At the SevenNet-l3i5 (machine-learned potential) level, SrTaNb<sub>2</sub>O<sub>6</sub> (strontium tantalum niobium oxide) [Amm2] (remark: without LO-TO splitting) shows a highest zone-center phonon frequency of 633 cm-1.